{"formula": "LiBe₅H₁₁", "sg": "C222₁", "case": "species: H2, start: crystal", "xc": "r2SCAN meta-GGA", "weight fraction released as H₂ in the first step [%]": 14.38}